{"compound": "HgCuAgSiSe4(110) surface", "space_group": "I-4, No. 82", "method": "r2SCAN", "surface energy σ [J/m2]": 0.42}
{"compound": "Fe3Ge2(10-11) surface", "space_group": "R-3m, No. 166", "method": "r2SCAN", "surface energy σ [J/m2]": 1.41}
{"compound": "HgNa2SiTe4(101) surface", "space_group": "I-4, No. 82", "method": "r²SCAN+rVV10", "remark": "perhaps lowered by a distortion", "surface energy σ [J/m2]": 0.25}
{"compound": "Pt2ZrSi2(101) surface", "space_group": "I4/mmm, No. 139", "method": "r2SCAN", "remark": "perhaps lowered by a distortion", "surface energy σ [J/m2]": 1.34}
{"compound": "Al5Ge", "space_group": "Cmmm", "system": "(151) surface", "method": "PBEsol", "surface energy σ [J/m2]": 0.91}
{"compound": "IrFeSr2O6(1-10) surface", "space_group": "P-1, No. 2", "method": "r2SCAN", "surface energy σ [J/m2]": 1.25}
{"compound": "GaCdAgTe3(100) surface", "space_group": "C222_1, No. 20", "method": "r2SCAN", "surface energy σ [J/m2]": 0.32}
{"compound": "Zr4SiAs(001) surface", "space_group": "P4/mcc, No. 124", "method": "r2SCAN", "surface energy σ [J/m2]": 1.92}
{"compound": "ZnTi4N2(0001) surface", "space_group": "P6_3/mmc, No. 194", "method": "r2SCAN", "surface energy σ [J/m2]": 1.98}
{"compound": "CoFe9Tc3(011) surface", "space_group": "P1, No. 1", "method": "r2SCAN", "surface energy σ [J/m2]": 2.71}
{"compound": "2,5,8-triazido-s-heptazine(10-11) surface", "space_group": "P6_3/m, No. 176", "method": "r²SCAN+rVV10", "surface energy σ [J/m2]": 0.14}
{"compound": "SnMg2SiP4(103) surface", "space_group": "I-4, No. 82", "method": "r²SCAN+rVV10", "surface energy σ [J/m2]": 1.05}
{"compound": "rhombohedral AlBiO3(11-20) surface", "method": "r²SCAN+rVV10", "remark": "perhaps lowered by a distortion", "surface energy σ [J/m2]": 1.27}
{"compound": "Sn2Hg3Ag4Se9(1-10) surface", "space_group": "P1, No. 1", "method": "r²SCAN+rVV10", "surface energy σ [J/m2]": 0.33}
{"compound": "GaRhU(11-21) surface", "space_group": "P-62m, No. 189", "method": "r2SCAN", "surface energy σ [J/m2]": 1.36}
{"compound": "LiTi2Ir3", "space_group": "P-3m1", "system": "(10-10) surface", "method": "r2SCAN", "surface energy σ [J/m2]": 2.64}